DFT results

formula; symmetry; system; method; result
orthorhombic MoNbSi; Pnma; external pressure of 5 GPa; DFT (r2SCAN); volume 15.2 A^3/atom
monoclinic Co3FeMnNi2Pt; P2/m; +2.4% equibiaxial strain in (001); hybrid DFT (HSE06); calculated band-gap energy 0.00 eV
hexagonal AlB3Ga2N6; P-62m; -; r²SCAN+D3(BJ); volume 12.5 A^3/atom
1T-titanium diselenide; -; -; RPA@r²SCAN; formation energy per atom -1.21 eV atom⁻¹